1. rutile titanium(IV) oxide, Ga incorporated on the Ti sublattice (Ga_Ti), charge 0, spin 1/2, about C1 symmetry, nucleus: Ti with 6 O at 1.91 to 2.02 Å, 4.57 Å from the atom with the most spin: HSE06 hybrid DFT isotropic ⁴⁷Ti hyperfine coupling a -0.28 MHz, axial ⁴⁷Ti hyperfine coupling b (A∥ = a + 2b) -0.14 MHz, quadrupole coupling eQVzz/h of ⁴⁷Ti -17.9 MHz, field-gradient asymmetry η 0.27, net spin on the atom (in its Voronoi cell) 0.000 electrons